TaIr$_3$ [P6$_3$/mmc, No. 194] (fixed TaNi$_3$ cell) was studied in r2SCAN, where its average nearest-neighbour interatomic distance equals 2.526 Å and its mean Ir-site bond distance (CN = 12) equals 2.567 Å.
Within r2SCAN, MoSi2-type Ti$_2$Pd ((110) plane strained biaxially by +1.5%, remaining dimensions unchanged) is found to have an average nearest-neighbour interatomic distance of 2.745 Å, a minimum first-shell distance around Pd of 2.745 Å and a longest Pd bond length in the first coordination shell of 2.772 Å.
Within HSE06, ordered K$_{0.5}$Na$_{0.5}$ZnP [P4mm, No. 99] (fixed RbNaZn$_2$P$_2$ cell) is found to have an average nearest-neighbour interatomic distance of 2.719 Å and a mean K-site bond distance (CN = 9) of 3.464 Å.
ScCu$_4$Ga [Cmmm, No. 65] (fixed YCu$_4$Ga cell) was studied in r2SCAN, where its average nearest-neighbour interatomic distance equals 2.569 Å and its mean Sc-site bond distance (CN = 18) equals 3.132 Å.
TaW$_3$Mo$_4$ [Pmmm, No. 47] (fixed TaNb$_3$Mo$_4$ cell) was studied in r2SCAN, where its average nearest-neighbour interatomic distance equals 2.769 Å and its mean W-site bond distance (CN = 8) equals 2.780 Å.
MgSnO$_2$ [I4mm, No. 107] ((100) plane strained biaxially by +1%, remaining dimensions unchanged) was studied in HSE06+D3, where its average nearest-neighbour interatomic distance equals 2.055 Å, its minimum first-shell distance around O equals 2.018 Å and its longest O bond length in the first coordination shell equals 2.161 Å.
Within r2SCAN+D3(BJ), PtAgC$_4$N$_4$ [Cmcm, No. 63] (fixed NiAgC$_4$N$_4$ cell) is found to have an average nearest-neighbour interatomic distance of 1.312 Å and a mean Pt-site bond distance (CN = 4) of 1.930 Å.
Within r2SCAN+D3(BJ), HfPt$_2$Se$_5$Te [P3m1, No. 156] ((0001) plane strained biaxially by -2.4%, remaining dimensions unchanged) is found to have an average nearest-neighbour interatomic distance of 2.568 Å, a minimum first-shell distance around Hf of 2.648 Å and a longest Hf bond length in the first coordination shell of 2.654 Å.